Simulation summary

1. La4Cu3Sb8 (space group P-4m2): r2SCAN+rVV10 computed band gap 0.00 eV
2. InW3Te3 (space group P63/m): HSE06 computed band gap 0.00 eV
3. KMgMoCl6 (space group P-31c): HSE06 computed band gap 3.75 eV
4. SrAgW2O8 (space group P-1): HSE06 computed band gap 1.64 eV